Simulation summary

Task: estimate the PBE0-D3(BJ) result for gaseous AsH2(NH2).
Answer: dipole moment 1.23 D, HOMO energy -7.53 eV, calculated HOMO-LUMO gap 6.96 eV, zero-point energy 109.4 kJ/mol, standard entropy at 298 K 273 J/(mol K) and harmonic wavenumber of the strongest infrared band 2118 cm-1

Task: estimate the ωB97X-D3(BJ) result for gaseous Ti(C2H5)I3.
Answer: dipole moment 2.02 D

Task: estimate the ωB97M-V without VV10//ωB97X-D3(BJ) result for gaseous LaCl2(NEtMe) (name: dichloro(ethylmethylamido)lanthanum).
Answer: dipole moment 3.96 D

Task: estimate the ωB97M-V without VV10//ωB97X-D3(BJ) result for gaseous Pd(PF3)2 (name: bis(trifluorophosphine)palladium).
Answer: dipole moment 1.25 D

Q: What does ωB97M-V without VV10//ωB97X-D3(BJ) give for gaseous AlCl3 (name: aluminium trichloride)?
A: The dipole moment is 0.01 D.

Task: estimate the scalar-relativistic r²SCAN result for an isolated Rh⁰–Re⁰ atom pair (lowest electronic state found, positive if the Re end is positive).
Answer: dipole moment (0.4 Å apart) 0.69 D, dipole moment (0.45 Å apart) 0.61 D, dipole moment (0.5 Å apart) 0.27 D, dipole moment (0.6 Å apart) 0.68 D, dipole moment (0.7 Å apart) -0.02 D and dipole moment (0.8 Å apart) 0.74 D

Task: estimate the ωB97M-V without VV10//ωB97X-D3(BJ) result for gaseous hfac (name: the neutral radical of the hexafluoroacetylacetonato ligand).
Answer: dipole moment 1.73 D

Q: What does PBE0-D3(BJ) give for gaseous YCl3(thf) (thf: tetrahydrofuran)?
A: The dipole moment is 7.45 D, the HOMO energy is -8.39 eV, the calculated HOMO-LUMO gap is 7.58 eV, the zero-point energy is 320.4 kJ/mol, the standard entropy at 298 K is 493 J/(mol K) and the harmonic wavenumber of the strongest infrared band is 361 cm-1.

Q: What does rev-vdW-DF2 give for gaseous Sn(C17H31N2)Cl (C17H31N2 has SMILES CCCCC(=NC1CCCCC1)[N-]C1CCCCC1) (from the crystal with space group Cmc21, 2 formula units per primitive cell)?
A: The dipole moment is 4.41 D, the mean Sn-Cl bond length is 2.453 Å and the mean Sn-N bond length is 2.235 Å.

Q: What does PBE0-D3(BJ) give for gaseous [Zn(SMe)2]2?
A: The dipole moment is 0.36 D, the HOMO energy is -6.49 eV, the calculated HOMO-LUMO gap is 5.17 eV, the zero-point energy is 413.6 kJ/mol, the standard entropy at 298 K is 599 J/(mol K) and the harmonic wavenumber of the strongest infrared band is 405 cm-1.

Q: What does scalar-relativistic r²SCAN give for an isolated I⁰–Cs⁰ atom pair (lowest electronic state found, positive if the Cs end is positive)?
A: The dipole moment (1.4 Å apart) is 1.38 D, the dipole moment (1.5 Å apart) is 0.37 D, the dipole moment (1.6 Å apart) is 0.50 D, the dipole moment (1.8 Å apart) is 0.33 D, the dipole moment (2 Å apart) is 2.28 D and the dipole moment (2.2 Å apart) is 4.11 D.

Task: estimate the scalar-relativistic r²SCAN result for an isolated K⁰–Hf⁰ atom pair (lowest electronic state found, positive if the Hf end is positive).
Answer: dipole moment (0.7 Å apart) -0.73 D, dipole moment (0.8 Å apart) -0.52 D, dipole moment (0.9 Å apart) 0.34 D, dipole moment (1 Å apart) -0.57 D, dipole moment (1.1 Å apart) -0.25 D and dipole moment (1.2 Å apart) -0.12 D

Q: What does ωB97M-V without VV10//ωB97X-D3(BJ) give for gaseous InH2(NHtBu) (name: (tert-butylamido)dihydridoindium)?
A: The dipole moment is 0.54 D.

Q: What does rev-vdW-DF2 give for gaseous MnC12H29N3, the monomer of Mn2(C8H19N2)2(NEt2)2 (C8H19N2 has SMILES CC[N-]C(C)(C)CN(C)C) (from the crystal with space group P-1, 2 formula units per primitive cell) (remark: the crystal's bond lengths may be wrong, to judge by measurements)?
A: The dipole moment is 2.81 D.

Task: estimate the PBE0-D3(BJ) result for gaseous [ScBr3]2.
Answer: dipole moment 0.01 D, HOMO energy -8.64 eV, calculated HOMO-LUMO gap 5.14 eV, zero-point energy 16.6 kJ/mol, standard entropy at 298 K 538 J/(mol K) and harmonic wavenumber of the strongest infrared band 321 cm-1

Task: estimate the PBE0-D3(BJ) result for gaseous SbH2(NMe2).
Answer: dipole moment 0.46 D, HOMO energy -6.32 eV, calculated HOMO-LUMO gap 5.61 eV, zero-point energy 250.1 kJ/mol, standard entropy at 298 K 345 J/(mol K) and harmonic wavenumber of the strongest infrared band 1869 cm-1

Task: estimate the ωB97M-V without VV10//ωB97X-D3(BJ) result for gaseous SnO(OH)2 (name: dihydroxooxotin).
Answer: dipole moment 3.53 D

Task: estimate the ωB97M-V without VV10//ωB97X-D3(BJ) result for gaseous SiMe(NCO) (name: (isocyanato)(methyl)silicon).
Answer: dipole moment 2.09 D

Q: What does ωB97M-V without VV10//ωB97X-D3(BJ) give for gaseous PH2I (name: iodophosphine)?
A: The dipole moment is 1.26 D.

Q: What does scalar-relativistic r²SCAN give for an isolated Cu⁰–Br⁰ atom pair (lowest electronic state found, positive if the Br end is positive)?
A: The dipole moment (2 Å apart) is -3.79 D.

Task: estimate the scalar-relativistic r²SCAN result for an isolated W⁰–Re⁰ atom pair (lowest electronic state found, positive if the Re end is positive).
Answer: dipole moment (1.6 Å apart) -0.35 D, dipole moment (1.8 Å apart) -0.46 D and dipole moment (2 Å apart) -1.36 D

Q: What does ωB97M-V without VV10//ωB97X-D3(BJ) give for gaseous Ru(acac)2 (name: bis(acetylacetonato)ruthenium)?
A: The dipole moment is 0.00 D.

Task: estimate the ωB97M-V without VV10//ωB97X-D3(BJ) result for gaseous Ru(cod)(CO)2 (name: dicarbonyl(1,5-cyclooctadiene)ruthenium).
Answer: dipole moment 3.46 D

Q: What does ωB97X-D3(BJ) give for gaseous Ir(MeCp)?
A: The dipole moment is 0.50 D.

Task: estimate the scalar-relativistic r²SCAN result for an isolated Ti⁰–La⁰ atom pair (lowest electronic state found, positive if the La end is positive).
Answer: dipole moment (0.7 Å apart) -0.02 D, dipole moment (0.8 Å apart) 1.52 D, dipole moment (0.9 Å apart) 2.84 D, dipole moment (1 Å apart) 3.06 D, dipole moment (1.1 Å apart) 3.16 D and dipole moment (1.2 Å apart) 1.59 D

Q: What does scalar-relativistic r²SCAN give for an isolated Ti⁰–Cd⁰ atom pair (lowest electronic state found, positive if the Cd end is positive)?
A: The dipole moment (1.3 Å apart) is -5.46 D, the dipole moment (1.4 Å apart) is -5.42 D, the dipole moment (1.5 Å apart) is -2.10 D, the dipole moment (1.6 Å apart) is -1.90 D, the dipole moment (1.8 Å apart) is -1.43 D and the dipole moment (2 Å apart) is -0.97 D.

Task: estimate the ωB97M-V without VV10//ωB97X-D3(BJ) result for gaseous Co(SiH3)(CO)4 (name: tetracarbonyl(silyl)cobalt).
Answer: dipole moment 0.84 D

Task: estimate the ωB97M-V without VV10//ωB97X-D3(BJ) result for gaseous MoHF (name: fluorohydridomolybdenum).
Answer: dipole moment 3.04 D

Task: estimate the scalar-relativistic r²SCAN result for an isolated Rb⁰–Xe⁰ atom pair (lowest electronic state found, positive if the Xe end is positive).
Answer: dipole moment (2.2 Å apart) -0.18 D, dipole moment (2.4 Å apart) 0.73 D, dipole moment (2.6 Å apart) 1.49 D, dipole moment (2.8 Å apart) 1.99 D, dipole moment (3 Å apart) 2.25 D and dipole moment (3.25 Å apart) 2.30 D

Q: What does PBE0-D3(BJ) give for gaseous Si(NMe2)?
A: The dipole moment is 2.33 D, the HOMO energy is -4.52 eV, the calculated HOMO-LUMO gap is 2.93 eV, the zero-point energy is 216.7 kJ/mol, the standard entropy at 298 K is 303 J/(mol K) and the harmonic wavenumber of the strongest infrared band is 3010 cm-1.

Task: estimate the PBE0-D3(BJ) result for gaseous AlF3(OH2).
Answer: dipole moment 5.36 D, HOMO energy -10.69 eV, calculated HOMO-LUMO gap 9.27 eV, zero-point energy 87.9 kJ/mol, standard entropy at 298 K 341 J/(mol K) and harmonic wavenumber of the strongest infrared band 900 cm-1

Q: What does ωB97M-V without VV10//ωB97X-D3(BJ) give for gaseous SnMeBr3 (name: tribromo(methyl)tin)?
A: The dipole moment is 2.79 D.